Computed values

At the MS0 level, the (100) facet of NbAuAl in I4mm (film 8.9 angstroms in thickness) shows a vacuum work function of 3.89 eV.